Calculated properties

compound  space group  system  theory  ionization energy [eV]
orthorhombic Ga₅PAs₂Sb₂  Imm2, orthorhombic  (100) face, 4.2 Å film  BLYP  4.72